DFT results

r2SCAN on HSE06 geometries predicts that gallium-site calcium neighboring gallium-site iron in hexagonal gallium(III) nitride (charge +1, spin 5/2, about Cs symmetry, nucleus: Ga with 4 N at 1.91 to 1.96 Å, 3.23 Å from the atom with the most spin, mean of 2 alike) (remark: the ground state is unsure; the isotropic part lacks core polarization; in a test radical the isotropic part was over 25% off the all-electron value) has a ⁶⁹Ga isotropic hyperfine coupling of 13.0 MHz and a Ga-69 dipolar hyperfine constant A_dip (A∥ = A_iso + 2A_dip) of 1.96 MHz. PBEsol on HSE06 geometries gives Be on Ga's site next to Hf on Ga's site in β-Ga2O3 (C2/m) (charge +1, spin 1/2, on the Ga site with 4 O at a mean 1.84 Å and the Ga site with 6 O at a mean 2.00 Å, about C1 symmetry, nucleus: Ga with 6 O at 1.91 to 2.11 Å, 2.11 Å from the atom with the most spin) (remark: the isotropic part lacks core polarization) a ⁶⁹Ga isotropic hyperfine coupling of -49.6 MHz and a Ga-69 dipolar hyperfine constant A_dip (A∥ = A_iso + 2A_dip) of -0.91 MHz. HSE06 predicts that zirconium-site gallium neighboring zirconium-site niobium in m-zirconium dioxide (charge -1, spin 1/2, about C1 symmetry, nucleus: Ga with 5 O at 1.93 to 2.09 Å, part of the defect, 3.15 Å from the atom with the most spin) (remark: the isotropic part lacks core polarization) has a ⁶⁹Ga isotropic hyperfine coupling of 105 MHz and a Ga-69 dipolar hyperfine constant A_dip (A∥ = A_iso + 2A_dip) of 1.05 MHz. HSE06 gives Au on Ga's site in zinc-blende GaAs (F-43m) (charge +1, spin 3/2, about C3v symmetry, nucleus: Ga with 4 As at 2.45 to 2.46 Å, 4.03 Å from the atom with the most spin, mean of 6 alike) (remark: the ground state is unsure; the isotropic part lacks core polarization) a ⁶⁹Ga isotropic hyperfine coupling of -12.5 MHz and a Ga-69 dipolar hyperfine constant A_dip (A∥ = A_iso + 2A_dip) of 1.94 MHz. r2SCAN on HSE06 geometries gives As on Ga's site in zinc-blende GaP (F-43m) (charge -1, spin 1/2, about C3v symmetry, nucleus: Ga with 4 P at 2.35 to 2.36 Å, 6.97 Å from the atom with the most spin, mean of 3 alike) (remark: the isotropic part lacks core polarization; in a test radical the isotropic part was over 25% off the all-electron value) a ⁶⁹Ga isotropic hyperfine coupling of 30.7 MHz and a Ga-69 dipolar hyperfine constant A_dip (A∥ = A_iso + 2A_dip) of 1.18 MHz.